DFT results

Within r2SCAN, the dilute limit of Cu doping in LuPt₂Si (Pnma) (remark: it replaces Si) is found to have a solution energy E_sol at solute saturation of 0.27 eV and a ΔV of 0.8 Å³ per solute atom.